cubic perovskite BaTiO3, (100) facet, top layer TiO2, then BaO, from the bulk band edges
functional: HSE06
electron affinity χ: 4.5 eV
expt.: BaTiO3 (P4mm): electron affinity = 3.82 eV